First-principles data

Compound & System & Method & Remark & Result \\
\hline
freestanding (101)-oriented tetragonal ZrO2 (P42/nmc) thin film with a thickness of 6 cation layers & indexed on a 3.6 × 3.6 × 5.2 Å cell, bare, doped with 2 Al for Zr and 1 O vacancy per 45 Å² cell, dopants in the middle layers & LDA on r2SCAN+rVV10 geometries & not checked against measurements; the doped film is only metastable & solution energy (taking up corundum and giving off monoclinic ZrO2) 1.279 eV per Al; magnitude of the change on doping in the vacuum-level step 0.07 eV \\
isolated slab with 6 metal-atom layers built from bulk P21/c HfO2 in the (-111) orientation & bare, doped with 1 Al for Hf and 1 F for O per 44 Å² cell, dopants in the middle layers & r2SCAN on r2SCAN+rVV10 geometries & not checked against measurements & solution energy (taking up corundum and HF and giving off monoclinic HfO2 and H2O) 0.475 eV per Al; magnitude of the change on doping in the vacuum-level step 0.07 eV \\